a-SiO2 with a surface OH coverage of 4.1 per nm², reaction O-H* + Ru(tmm)(CO)3 → O-Ru(CO)3(tmm·H)* (Ru(tmm)(CO)3 = tricarbonyl(trimethylenemethane)ruthenium) at a full inhibitor layer of tris(dimethylamino)(methyl)silane (bound by SiMe(NMe2)3 + H* → SiC5H15N2* + C2H7N; 1.4 per nm²), 1.45 nm² periodic slab model
functional: optB88-vdW//r2SCAN+rVV10
remark: not checked against measurements; from a constrained structure, not a true saddle; one patch of a glass that a learned potential made; the slab has a lower form
transition-state energy (relative to the separated reactants): 0.59 eV
activation barrier (from the adsorbed state): 1.43 eV
shift of the transition-state energy by the inhibitor (inhibited less uninhibited surface, each at its best site): 0.69 eV

a-Si3N4 with 4.3 NH2/nm² and 4.3 NH/nm², reaction [C2F3O2]* + Hf(NMe2)4 → NMe2* + [C2F3O2]Hf(NMe2)3 (Hf(NMe2)4 = tetrakis(dimethylamido)hafnium) at a full inhibitor layer of CF3COOH (bound by CF3COOH + NH2* → C2O2F3* + NH3; 3.4 per nm²), 1.16 nm² periodic slab model
functional: r2SCAN+rVV10
remark: not checked against measurements; an unconfirmed saddle; its edge-sharing tetrahedra may be unusually reactive; one patch of a glass that a learned potential made; the slab has a lower form
transition-state energy (relative to the separated reactants): 1.75 eV
activation barrier (from the adsorbed state): 2.62 eV